DFT results

We ran DFT (r2SCAN) on Y<sub>2</sub>Mg in Cmcm (remark: metallic, and in good metals electrons carry most of the heat) and found that its Pugh's ratio B/G is 2.09, its longitudinal sound velocity is 4.28 km s⁻¹, its transverse sound velocity is 2.32 km s⁻¹, its average acoustic velocity is 2.59 km s⁻¹, its Debye temperature is 249 K and its lower limit of lattice thermal conductivity is 0.52 W/(m·K).

When Sr<sub>3</sub>Pd<sub>4</sub>Ga<sub>4</sub> in I-43m is calculated with DFT (r2SCAN) (remark: metallic, and in good metals electrons carry most of the heat), the Pugh's ratio B/G is 2.48, the longitudinal sound velocity is 4.21 km s⁻¹, the transverse sound velocity is 2.16 km s⁻¹, the average acoustic velocity is 2.42 km s⁻¹, the Debye temperature is 256 K and the lower limit of lattice thermal conductivity is 0.60 W/(m·K).

When Ta2Fe3Al in P63/mmc is calculated with DFT (r2SCAN) (remark: metallic, and in good metals electrons carry most of the heat), the Pugh's ratio B/G is 1.70, the longitudinal sound velocity is 5.47 km s⁻¹, the transverse sound velocity is 3.14 km s⁻¹, the average acoustic velocity is 3.49 km s⁻¹, the Debye temperature is 434 K and the lower limit of lattice thermal conductivity is 1.1 W/(m·K).

We ran DFT (r2SCAN) on Y<sub>2</sub>W<sub>2</sub>C<sub>3</sub> in C2/m (remark: metallic, and in good metals electrons carry most of the heat) and found that its Pugh's ratio B/G is 1.52, its longitudinal sound velocity is 5.98 km s⁻¹, its transverse sound velocity is 3.54 km s⁻¹, its average acoustic velocity is 3.92 km s⁻¹, its Debye temperature is 476 K and its lower limit of lattice thermal conductivity is 1.2 W/(m·K).

When orthorhombic stannous fluoride is calculated with DFT (r2SCAN), the Pugh's ratio B/G is 2.62, the longitudinal sound velocity is 2.06 km s⁻¹, the transverse sound velocity is 1.04 km s⁻¹, the average acoustic velocity is 1.16 km s⁻¹, the Debye temperature is 131 K and the lower limit of lattice thermal conductivity is 0.33 W/(m·K). When SnF2 (monoclinic, C2/c) is measured, the Debye temperature is 198.4 K (single crystal, 293 K, from elastic constants, from Hill average velocities).

When Sc<sub>5</sub>As<sub>2</sub>Te<sub>2</sub> in Cmce is calculated with DFT (r2SCAN) (remark: metallic, and in good metals electrons carry most of the heat), the Pugh's ratio B/G is 1.71, the longitudinal sound velocity is 4.87 km s⁻¹, the transverse sound velocity is 2.79 km s⁻¹, the average acoustic velocity is 3.10 km s⁻¹, the Debye temperature is 330 K and the lower limit of lattice thermal conductivity is 0.74 W/(m·K).

When BiCu<sub>3</sub>S<sub>4</sub> in Pmn2<sub>1</sub> is calculated with DFT (r2SCAN) (remark: metallic, and in good metals electrons carry most of the heat), the Pugh's ratio B/G is 4.56, the longitudinal sound velocity is 4.21 km s⁻¹, the transverse sound velocity is 1.73 km s⁻¹, the average acoustic velocity is 1.96 km s⁻¹, the Debye temperature is 215 K and the lower limit of lattice thermal conductivity is 0.58 W/(m·K).

When CoAu<sub>4</sub>Zn<sub>5</sub> in P4/mmm is calculated with DFT (r2SCAN) (remark: metallic, and in good metals electrons carry most of the heat), the Pugh's ratio B/G is 4.39, the longitudinal sound velocity is 3.68 km s⁻¹, the transverse sound velocity is 1.54 km s⁻¹, the average acoustic velocity is 1.74 km s⁻¹, the Debye temperature is 210 K and the lower limit of lattice thermal conductivity is 0.62 W/(m·K).

When Y<sub>4</sub>Mg<sub>3</sub>Ag<sub>10</sub> in Cmce is calculated with DFT (r2SCAN) (remark: metallic, and in good metals electrons carry most of the heat), the Pugh's ratio B/G is 2.73, the longitudinal sound velocity is 4.03 km s⁻¹, the transverse sound velocity is 2.00 km s⁻¹, the average acoustic velocity is 2.25 km s⁻¹, the Debye temperature is 244 K and the lower limit of lattice thermal conductivity is 0.59 W/(m·K).

We ran DFT (r2SCAN) on ordered LaGe<sub>0.5</sub>Si<sub>1.5</sub> in Imm2 (remark: metallic, and in good metals electrons carry most of the heat) and found that its Pugh's ratio B/G is 2.39, its longitudinal sound velocity is 4.75 km s⁻¹, its transverse sound velocity is 2.46 km s⁻¹, its average acoustic velocity is 2.76 km s⁻¹, its Debye temperature is 291 K and its lower limit of lattice thermal conductivity is 0.68 W/(m·K).

When Sr3SbAs in Pmmn is calculated with r²SCAN+rVV10, the Pugh's ratio B/G is 1.64, the longitudinal sound velocity is 3.88 km s⁻¹, the transverse sound velocity is 2.25 km s⁻¹, the average acoustic velocity is 2.50 km s⁻¹, the Debye temperature is 227 K and the lower limit of lattice thermal conductivity is 0.44 W/(m·K).

When Ba4Bi3MnO12 in Im-3m is calculated with DFT (r2SCAN) (remark: metallic, and in good metals electrons carry most of the heat), the Pugh's ratio B/G is 1.72, the longitudinal sound velocity is 5.49 km s⁻¹, the transverse sound velocity is 3.14 km s⁻¹, the average acoustic velocity is 3.49 km s⁻¹, the Debye temperature is 418 K and the lower limit of lattice thermal conductivity is 1.1 W/(m·K).